At the r2SCAN+rVV10 level, the HfTi₂Ge(131) surface [Cmcm] shows a work function Φ of 4.4 eV.